Calculated properties

Q: What does rev-vdW-DF2 give for Al(C₂H₅)₃ on the Al-terminated (110) surface of Al₃Ti precovered with 17.9 Ti/nm² (A = 1.4 nm²) (remark: the program warned about an electronic state; an adsorbed state may be short-lived; it may split as it lands)?
A: The shortest bond from adsorbate Al to surface Ti is 2.71 Å, the shortest bond from adsorbate C to surface Ti is 2.24 Å, the shortest bond from adsorbate H to surface Ti is 2.03 Å, the longest Al-C bond length within the adsorbate is 2.30 Å, the longest C-C bond length within the adsorbate is 1.54 Å and the C-H bond length within the adsorbate is 1.15 Å.